Calculated properties

According to RPBE at r²SCAN's lattice, the complex formed by a Si substitutional on Hf and a Ta substitutional on Hf in m-hafnium(IV) oxide (charge state +1, C1 symmetry) has a mean distance from Si to 3 O neighbours (for the defect's Si) of 1.681 Å.

According to DFT (r2SCAN), a Si substitutional on Zr in monoclinic zirconium(IV) oxide (charge state 0, C1 symmetry) (remark: the structure may be metastable in r2SCAN) has a mean distance from Si to 3 O neighbours (for the defect's Si) of 1.655 Å and a net spin moment of 0 μB.